Computed values

formula  symmetry  system  method  result
Ga2TiO5  No. 15  -  optB88-vdW  me* 1.16 mₑ
HfZr2TiO8  No. 121  [100] axis strained by +3%, remaining dimensions unchanged  PBEsol  me* 2.75 mₑ
LiAgF2  No. 166  -  PBE  calculated energy gap 1.87 eV
Mg2CuO3  Immm  +0.8% uniaxial strain along [010]  MACE-MPA-0 (machine-learned potential)  E_strain 0.288 meV/atom; applied uniaxial stress (σ > 0 for tension) 1.176 GPa
β-NaS  -  -1% [0001] uniaxial strain  HSE06  calculated smallest direct gap 2.413 eV
MgSiN2  No. 160  biaxially strained by -1.5% in the (0001) plane  PBE  me* 0.28 mₑ
GaAl3N4  No. 156  -  PBEsol  formation enthalpy -1.29 eV per atom
Y2Sc5N7  No. 166  biaxially strained by +1% in the (0001) plane  PET-MAD-S 1.6 (machine-learned potential)  volume per atom 12.4 A^3/atom